Fe₂CoNi₂ (110) (#139), 7.0 Å film / PBEsol / mean distance to the nearest neighbour: 2.425 Å / distance between the film's outermost nuclei: 5.315 Å / shortest distance between two atoms: 2.401 Å
B20 RuGe (001) (#198), 9.8 Å film / PBE / mean distance to the nearest neighbour: 2.479 Å / distance between the film's outermost nuclei: 8.180 Å / shortest distance between two atoms: 2.455 Å
Li₃AlGa₂S₆ (#5), 2D form, 2 layers / PBE+D3(BJ) / mean distance to the nearest neighbour: 2.325 Å / height between the outermost atoms: 7.674 Å / mean spacing of the layers: 5.012 Å
wurtzite AlN (P63mc), (11-20) surface, 4.7 Å film / PBEsol / mean distance to the nearest neighbour: 1.826 Å / distance between the film's outermost nuclei: 3.116 Å / shortest distance between two atoms: 1.798 Å
MgZnI₄ (#10), 2D form, 2 layers / r2SCAN+D3(BJ) / mean distance to the nearest neighbour: 2.866 Å / height between the outermost atoms: 10.15 Å / mean spacing of the layers: 6.825 Å
RuO2 (P42/mnm), (001) surface, 9.4 Å film / PBE / mean distance to the nearest neighbour: 1.906 Å / distance between the film's outermost nuclei: 7.657 Å / shortest distance between two atoms: 1.839 Å
TiNbC (P3m1), (11-20) surface, 6.1 Å film / PBEsol / mean distance to the nearest neighbour: 2.057 Å / distance between the film's outermost nuclei: 4.497 Å / shortest distance between two atoms: 2.013 Å
ScInN₂ (110) (#123), 9.0 Å film / LDA / mean distance to the nearest neighbour: 2.197 Å / distance between the film's outermost nuclei: 6.880 Å / shortest distance between two atoms: 2.129 Å
HfNbO4 (Pmmn), (010) surface, 5.4 Å film / PBE / mean distance to the nearest neighbour: 2.042 Å / distance between the film's outermost nuclei: 3.998 Å / shortest distance between two atoms: 1.985 Å
Ge₂Sb₂Te₅ (GST) (#8), (010) facet, 6.0 Å film / PBEsol / mean distance to the nearest neighbour: 2.729 Å / distance between the film's outermost nuclei: 3.596 Å / shortest distance between two atoms: 2.678 Å
YNbO₄ (yttrium niobate) (#4), (100) facet, 5.1 Å film / PBEsol / mean distance to the nearest neighbour: 1.968 Å / distance between the film's outermost nuclei: 4.349 Å / shortest distance between two atoms: 1.821 Å
CdHg₂SeTe₂ (112̄0) (#156), 9.2 Å film / r2SCAN / mean distance to the nearest neighbour: 2.702 Å / distance between the film's outermost nuclei: 7.589 Å / shortest distance between two atoms: 2.616 Å
brookite titanium dioxide (010), 9.2 Å film / PBEsol / mean distance to the nearest neighbour: 1.846 Å / distance between the film's outermost nuclei: 8.808 Å / shortest distance between two atoms: 1.783 Å
AgAu₂ (010) (#71), 8.2 Å film / PBEsol / mean distance to the nearest neighbour: 2.836 Å / distance between the film's outermost nuclei: 6.056 Å / shortest distance between two atoms: 2.819 Å
GaAl₂As₃ (112̄0) (#156), 4.0 Å film / r2SCAN / mean distance to the nearest neighbour: 2.385 Å / distance between the film's outermost nuclei: 2.457 Å / shortest distance between two atoms: 2.382 Å
NaBiS₂ (sodium bismuth sulfide) (#43), (100) facet, 6.1 Å film / PBE / mean distance to the nearest neighbour: 2.653 Å / distance between the film's outermost nuclei: 4.059 Å / shortest distance between two atoms: 2.510 Å
Sc₂GeHfO₇ (010) (#8), 13.2 Å film / r2SCAN / mean distance to the nearest neighbour: 1.879 Å / distance between the film's outermost nuclei: 12.37 Å / shortest distance between two atoms: 1.726 Å
Ag (silver), thin film exposing the (111) face, about 9 Å thick, with Pd for the outermost Ag / PBEsol / mean distance to the nearest neighbour: 2.762 Å / height between the outermost atoms: 6.747 Å / distance from a replaced site to the nearest atom of the rest of the film: 2.762 Å
tetrataenite (NiFe), (110) facet, 7.1 Å film / PBE / mean distance to the nearest neighbour: 2.473 Å / distance between the film's outermost nuclei: 5.314 Å / shortest distance between two atoms: 2.465 Å
Mn₃Ge (111) (#221), 8.3 Å film / PBEsol / mean distance to the nearest neighbour: 2.480 Å / distance between the film's outermost nuclei: 6.539 Å / shortest distance between two atoms: 2.464 Å
IrPtGeSi (010) (#26), 6.1 Å film / PBEsol / mean distance to the nearest neighbour: 2.361 Å / distance between the film's outermost nuclei: 4.752 Å / shortest distance between two atoms: 2.296 Å
HfZrN₂ (101) (#141), 8.1 Å film / PBEsol / mean distance to the nearest neighbour: 2.133 Å / distance between the film's outermost nuclei: 6.969 Å / shortest distance between two atoms: 2.085 Å
TiCuAl₄ (100) (#129), 8.1 Å film / PBE / mean distance to the nearest neighbour: 2.527 Å / distance between the film's outermost nuclei: 6.454 Å / shortest distance between two atoms: 2.445 Å
CoCu (112̄0) (#187), 6.2 Å film / PBE / mean distance to the nearest neighbour: 2.401 Å / distance between the film's outermost nuclei: 5.010 Å / shortest distance between two atoms: 2.318 Å